Simulation summary

When the Si$_\text{La}$–V$_\text{La}$ center in hexagonal La$_2$O$_3$ (P$\bar{3}$m1) (in its lowest form at each charge) is calculated with DD-r2SCAN (remark: not checked against measurements), the lowest principal value of the elastic dipole (positive if it expands the crystal) (charge -2, Fermi level at the valence band top) is -12.9 eV, the middle principal value of the elastic dipole (positive if it expands the crystal) (charge -2, Fermi level at the valence band top) is -7.6 eV and the highest principal value of the elastic dipole (positive if it expands the crystal) (charge -2, Fermi level at the valence band top) is 1.1 eV.

We ran r2SCAN on HSE06 geometries on C on Si's site next to interstitial Cu in alpha-quartz SiO2 (P3221) (charge 0, spin 1/2, about C2 symmetry, nucleus: Si with 4 O at 1.58 to 1.63 Å, 3.09 Å from the atom with the most spin, mean of 2 alike) and found that its net spin on the atom (in its Voronoi cell) is 0.003 electrons.

We ran PBEsol + defect scattering theory on W$_\text{Ni}$ in Ni$_2$Si (Pnma) (the 4c Ni site whose nearest neighbor is Si at 2.29 Å) (remark: not checked against measurements) and found that its residual resistivity in the dilute limit (averaged over directions) is 35.3 μΩ cm per at.%.

When a Ga atom (bonded to 4 O at 1.85 to 1.88 Å) in amorphous In-Ga-Zn oxide (In:Ga:Zn = 5:1:6) (defect-free, quenched sample 3) is calculated with HSE06 on r2SCAN geometries (remark: such values missed their lab check; a learned potential made the glass), the quadrupole coupling C_Q of ⁷¹Ga is -11.4 MHz.

We ran RPBE on the Li adatom on Li-terminated L12 Al3Li(100) (top atoms shifted to the lowest form found in the cut's own cell) (remark: the same calculation in r2SCAN missed its lab check on pure metals' adatoms; this form of the face wouldn't be stable in equilibrium) and found that its migration barrier is 0.18 eV and its activation energy of diffusion, formation plus migration (stoichiometric crystal at 300 °C) is 0.43 eV.

We ran PBEsol ΔSCF on r2SCAN+rVV10 geometries on a Cl atom (bonded to 2 Zr of the surface) of the adsorbed product of the step HfCl4 → HfCl3* + Cl* on pristine monoclinic ZrO$_2$($\bar{1}$11) (coverage 0.75 per nm²) (remark: not checked against measurements; the product may have lower forms) and found that its core-level Cl 2p3/2 binding-energy shift (relative to Cl bonded to Hf in gaseous HfCl4) is -2.90 eV.

We ran HSE06 on r2SCAN+rVV10 geometries on monoclinic (P21/c) Hf$_{0.5}$Zr$_{0.5}$O$_2$ with Gd on 3.12% and Sc on 3.12% of cation sites and compensating vacancies on 1.56% of O sites (stress-free, one quasi-random Hf15Zr15GdScO63 cell) (remark: not checked against measurements; 4f levels left out) and found that its highest filled level relative to the polar Pca21 phase's (aligned at the anions) is -0.03 eV and its lowest empty level relative to the polar Pca21 phase's (aligned at the anions) is 0.31 eV.

When a single Mo adatom on Fe(110) is calculated with r2SCAN+rVV10 (remark: this method missed its lab check on barriers; functionals disagree on its spin), the hopping diffusion barrier in the easiest direction is 0.238 eV.

When the reaction Mo((CH3)3CN)2(N(CH3)2)2(g) + 3/4 NH3(g) → Mo(s) + 5/2 CH3C(CH3)NH(g) + 2 HN(CH3)2(g) + 1/4 CH3CN(g) is calculated with optB88-vdW//rev-vdW-DF2 (remark: this method missed its lab check, putting depositions too far uphill), the electronic reaction energy is 2.17 eV, the reaction free energy with each gas at 1 bar (200 °C) is -0.40 eV, the reaction free energy with each gas at 1 bar (300 °C) is -0.90 eV and the reaction free energy with each gas at 1 bar (400 °C) is -1.40 eV.

We ran r2SCAN on r2SCAN+rVV10 geometries on a C atom (in C3H10AlN; bonded to 3 H and N; one of 3 alike) of reacted AlH3(NMe3) (split into C3H11AlN (on Co and Si) and H (on Co)) on clean CoSi$_2$(111) surface with Si–Co–Si trilayer termination (coverage 0.91 per nm²) (remark: other products may be lower; the hole is probably overscreened in this small cell) and found that its Bader charge of C (with the core hole, counting its charge) is -0.81 e and its adsorbate's gain of Bader electrons with the core hole (which overstates the charge transfer) is 0.45.

When gaseous AsF2Br (name: bromodifluoroarsine) is calculated with ωB97X-D3(BJ), the zero-point energy is 0.151 eV.

We ran r2SCAN + Landauer transport on the N-terminated rock-salt TaN(111) / C54 TiSi2(001) junction (listed from the bottom up, matched at 7:3 surface cells, strained by up to 0.3%, each crystal's close-packed rows turned from the last one's by 18°, with a the shortest axis and c the longest) (remark: this method missed its lab check on sharp joins of pure metals; an idealized interface) and found that its specific resistance is 3.49 fΩ m², its mean electron reflection probability (incident from the lower TaN) is 87.4 %, its mean electron reflection probability (incident from the upper TiSi2) is 60.7 % and its Landauer conductance per area is 0.2125 ×10¹⁵ S/m².

When the gas-phase reaction ZnCl(OEt) → Zn(OEt) + Cl is calculated with a collision-limit estimate on CCSD(T)//PBE0-D3(BJ) (remark: not checked against measurements), the log10 of an upper bound on the high-pressure rate constant in s⁻¹ (200 °C) is -31.7, the log10 of an upper bound on the high-pressure rate constant in s⁻¹ (300 °C) is -23.3 and the log10 of an upper bound on the high-pressure rate constant in s⁻¹ (400 °C) is -17.3.

When the MnP-type NiSi(010) / 4 atomic planes of bcc Mo(110) / MnP-type NiSi(010) junction (listed from the bottom up, matched at 3:13:3 surface cells, strained by up to 3.3%, each crystal's close-packed rows turned from the last one's by 1° then 1°) is calculated with DFT (PBEsol) (remark: the same calculation in r2SCAN missed its lab check; an idealized interface; a lower structure may exist), the work of adhesion (between the Mo and the upper NiSi) is 4.22 J/m².

We ran PBE0-D3(BJ)//ωB97X-D3(BJ) on gaseous HfCl3(OEt) (name: trichloro(ethoxo)hafnium) (remark: not checked against measurements) and found that its vertical ionization energy is 10.66 eV, its adiabatic ionization energy is 10.13 eV, its adiabatic electron affinity is 0.59 eV and its anion vertical detachment energy is 2.01 eV.

When interstitial O in amorphous In-Ga-Zn oxide (In:Ga:Zn = 2:1:1) (at a site where it rests at charge 0 as a peroxide ion, with O bonded to Zn at 2.06 Å, In at 2.18 Å, In at 2.40 Å, and O bonded to In at 2.16 Å, In at 2.19 Å, Zn at 2.28 Å) is calculated with HSE06 (relaxed in HSE06) (remark: a learned potential made the glass; not checked against measurements, and a related check on crystals missed; the RPA puts such levels lower in energy; one site in one model), the transition level below conduction band (0/-2) is 0.83 eV.

When adsorbed N atom on Rh(211) is calculated with r2SCAN+rVV10//rev-vdW-DF2 (remark: the same calculation in rev-vdW-DF2 missed its lab check; the slab's lower magnetic state isn't used), the formation energy (against NH3(g) and H2(g)) is 0.20 eV.

We ran B3LYP-D4/C-PCM with no outer waters on aqueous [Fe(CH3S)(H2O)5]²⁺ (octahedral, sextet, ligand bound by 1 thiol S; ligand, in any protonation state: methanethiolate) (remark: a ligand is largely a radical, so the oxidation state is only formal) and found that its O-H bond length of the most positive H is 0.972 Å, its zero-point energy is 421.9 kJ/mol and its coordination number of Fe is 6.

We ran transition-state theory on HSE06-D3(BJ)//r2SCAN+rVV10 with a ωB97M-V cluster correction on the etch step (*Ge)2(*GeH)GeH + H2O(g) + H2O(g) → (*Ge)2(*GeH)Ge(OH) + H2(g) + H2O(g) (H2O replacing H, with a second H2O as the proton's relay) on Ge(100)-2×1 with the dangling bond of every dimer atom saturated by one H (1.28 nm² cell) (remark: r2SCAN+rVV10 missed its lab check on barriers) and found that its log10 of the rate constant of crossing the barrier in s⁻¹ (from the adsorbed state, 25 °C) is -21.8, its log10 of the rate constant of crossing the barrier in s⁻¹ (from the adsorbed state, 250 °C) is -8.2 and its log10 of the rate constant of crossing the barrier in s⁻¹ (from the adsorbed state, 600 °C) is -1.1.

We ran B2GP-PLYP-D3(BJ)//ωB97X-D3(BJ) on dissociative attachment of a free electron to an isolated NbS molecule to form Nb⁻ and S (remark: not checked against measurements; an atom's spin-orbit lowering may be too small) and found that its thermochemical threshold energy at 0 K is 4.89 eV.

When rutile-phase TiO$_2$ with 6 substitutional Ge on the Ti sublattice per 8-formula-unit supercell (one quasi-random cell, stress-free, space group Imm2, the ideal rutile cell's axes a ≤ b, single domain at 0 K and fixed strain) is calculated with DFT-LDA (remark: the same calculation in r2SCAN+rVV10 missed its lab check; a very soft mode makes the permittivity uncertain along one axis; functionals disagree over twofold along one direction; undoped rutile TiO2 comes out much too soft), the mean static permittivity is 54.6, the static permittivity along a is 73.0, the static permittivity along b is 73.0 and the static permittivity along c is 17.8.

When the gas-phase dissociation LaMeCl2⁺ → LaMeCl⁺ + Cl is calculated with ωB97M-V//ωB97X-D3(BJ) (remark: not checked against measurements), the dissociation energy at 0 K is 2.75 eV.

We ran PBEsol ΔSCF on r2SCAN geometries on an O atom (bonded to 1 H at 1.00 Å and 3 Al at 1.91 to 2.09 Å; bonded to the added H; 3.5 Å into the amorphous Al2O3 from the electrode's outer plane) at interstitial H (2.5 Å into the amorphous Al2O3 from the electrode's outer plane) in a stack of a-Al$_2$O$_3$ between two TiN(001) contacts (5.2 extra O/nm²) (remark: atoms' shifts narrowly missed their lab check; one small model of the interface; the stack has a lower, rebuilt form; the oxide's binding energies are probably too high) and found that its core-level O 1s binding energy (from the Fermi level, calibrated to one measured line) is 531.88 eV.

We ran PBEsol on HSE06 geometries on the C$_\text{Si}$–V$_\text{Si}$ center in zinc blende Si$_{0.5}$Ge$_{0.5}$ (an ordered alloy, charge -1, spin 1/2, about Cs symmetry, nucleus: Ge with 3 Si at 2.42 to 2.45 Å, 3.38 Å from the atom with the most spin) (remark: the ground state is unsure; may be spin-contaminated; rough, as it's sensitive to the k-mesh; the isotropic part lacks core polarization) and found that its isotropic ⁷³Ge hyperfine coupling a is -10.2 MHz and its axial ⁷³Ge hyperfine coupling b (A∥ = a + 2b) is -0.11 MHz.

We ran r2SCAN+rVV10//rev-vdW-DF2 on Ru(CH3NC(CH2)NCH3) adsorbed on Ru(10-11) (remark: the same calculation in rev-vdW-DF2 missed its lab check) and found that its formation energy (against Ru(s), CH4(g), NH3(g) and H2(g)) is 3.90 eV.

When MoO$_2$Br adsorbed on Si-terminated t-MoSi$_2$(112) is calculated with detailed balance with unit sticking on rev-vdW-DF2 (remark: this method missed its lab check on binding energies; the surface itself rearranges), the log10 of the desorption rate constant in s⁻¹ (200 °C) is -32.4, the log10 of the desorption rate constant in s⁻¹ (300 °C) is -23.5 and the log10 of the desorption rate constant in s⁻¹ (400 °C) is -17.2.

We ran harmonic free energies on rev-vdW-DF2 on an adlayer of atomic F on Si/Ti-terminated Ti5Si3(0001) (1.44 nm² cell) (remark: not checked against measurements; rough, and ignores reactions; a lower bound, as no denser layer was counted) and found that its equilibrium coverage (200 °C, under 10 Pa of F2) is 18.1 per nm², its equilibrium coverage (300 °C, under 10 Pa of F2) is 18.1 per nm² and its equilibrium coverage (400 °C, under 10 Pa of F2) is 18.1 per nm².

We ran DFT (r2SCAN) on interstitial H in a non-crystalline In-Ga-Zn mixed oxide (In:Ga:Zn = 4:2:3 by moles of metal) (168-atom sample no. 6, Fermi level at the conduction band minimum, against ½H2) (remark: a learned potential made the glass; not checked against measurements; includes a lasting rearrangement of the glass) and found that its formation energy at the most stable site (charge -1, as a hydroxyl beside two trapped electrons) is 0.48 eV.

When gaseous Ru(EtCp)(dmpd) (name: (2,4-dimethylpentadienyl)(ethylcyclopentadienyl)ruthenium (DER)) is calculated with ωB97M-V//ωB97X-D3(BJ), the Ru 4d share of the orbital emptied by vertical ionization is 77 %, the C 2p share of the orbital emptied by vertical ionization is 18 % and the root-mean-square radius of the orbital emptied by vertical ionization is 1.5 Å.

When butanethiol adsorbed on β-Si$_3$N$_4$(0001) with surface group densities of 6.0 nm⁻² (OH) and 6.0 nm⁻² (NH) (1.50 nm² cell, gas at 10 Pa) is calculated with transition-state theory on rev-vdW-DF2//r2SCAN+rVV10 (remark: not checked against measurements; the slab has a lower form), the log10 of the equilibrium fractional coverage by the intact molecule, ignoring reactions (250 °C) is -8.5.

When the SiH(OH)$_2$–OSiH$_3$ + F⁻ reaction in water (Si–O cleavage, cluster model of HSQ) (3 further explicit waters, etchant at 1 mol/L, associative path) is calculated with B3LYP-D4/C-PCM (remark: this method missed its lab check), the Gibbs energy rise at 25 °C (between the two points that set ωB97M-V's barrier) is 64.8 kJ/mol.

When a surface Co atom (bonded to H and 9 Co; level with the adsorbate-free surface's top heavy atom; one of 6 alike) beside reacted AsH3 (split into As (on Co) and 3 × H (on Co)) on bare Co(0001) (coverage 1.19 per nm²) is calculated with RPBE ΔSCF on r2SCAN+rVV10 geometries (remark: its lab check passed, but had no case like this; its calibration, in a metal, may not carry over; other products may be lower; about the mean of a spin-split line), the core-level Co 2p3/2 binding energy (from the Fermi level, calibrated to one measured line) is 778.15 eV.